We ran PBEsol ΔSCF on r2SCAN+rVV10 geometries on a surface Zn atom (bonded to 2 F and O, and to I of the adsorbate; 1.3 Å below the adsorbate-free surface's top heavy atom) beside reacted SiH2I2 (split into FH2ISi (with F from the slab, with no bond to the surface) and I (on Zn)) on fluorinated wurtzite-phase ZnO(10-10) carrying 11.9 F/nm² (coverage 0.75 per nm²) (remark: its lab check passed, but had no case like this; the surface is metastable, as it has a lower form; other products may be lower) and found that its Zn 2p3/2 binding energy shift relative to the substrate peak is 0.69 eV.